Computed values

* Y3Pd2Zn9(001) (Immm): r2SCAN work function 3.4 eV
* ZrNi2Al5(114) (I4/mmm), spin-unpolarized: r2SCAN+rVV10 work function 4.5 eV
* Mg2Ni3Zn(10-10) (P63/mmc), spin-unpolarized: r2SCAN work function 3.9 eV
* Sc3Hf2Sb3 (P63/mcm), (11-22) surface: r2SCAN work function 3.6 eV
* KBaGa(0001) (P-3m1): r2SCAN work function 2.2 eV
* Pr2Ir3Al9(010) (Cmcm): r2SCAN work function 3.4 eV
* Pt3Si(110) (C2/m): r2SCAN work function 5.4 eV
* TiNb4Mo3(02-21) (R-3m): PBEsol work function 3.9 eV
* Sr(100) (Fm-3m): r2SCAN work function 2.5 eV [expt.: Sr (Fm-3m): work function 2.7 eV (photoelectric, photocathode table)]
* La2Pd3Si(20-25) (R-3m): r2SCAN work function 2.9 eV
* Er2Ni2Sn (P4/mbm), (100) surface, no spin: r2SCAN work function 3.1 eV
* NiCrTe4(100) (C2/m): r2SCAN work function 5.0 eV
* CaAg2Al3(11-21) (P6/mmm): r2SCAN work function 4.1 eV
* HfCu(102) (P4/nmm): r2SCAN+rVV10 work function 4.2 eV
* CaNiGe2 (Cmcm), (100) surface, no spin: r2SCAN work function 3.8 eV
* Sc2MgZn3(10-10) (P-3m1): r2SCAN work function 3.8 eV
* Zr3Ag4Zn2(021) (Cccm): r2SCAN+rVV10 work function 3.9 eV
* Hf2Ga(103) (I4/mcm): r2SCAN work function 3.8 eV
* NbMo5(100) (Cmmm): r2SCAN+rVV10 work function 4.6 eV
* PrZnGa3(110) (I-4m2): r2SCAN work function 3.9 eV
* HoCoGe3(131) (Cmmm), spin-unpolarized: r2SCAN work function 4.2 eV
* Sc6CoSb2(10-10) (P-62m): r2SCAN work function 3.3 eV
* Ni2B (I4/mcm), (112) surface, no spin: r2SCAN work function 4.9 eV
* ω-Hf(21-30): r2SCAN work function 3.9 eV [expt.: Hf (P63/mmc): work function 3.9 eV (commercially pure, 0.2-3% Zr)]